Computed values

Crystal & System & Theory & Energy barrier for 3D migration [eV] \\
\hline
CuAu-ordered CuAlSe$_2$ & migration of the Cu vacancy, ion charge: 1, path: the easiest that leads in all three directions & r2SCAN+rVV10 on a learned potential's paths & 0.79 \\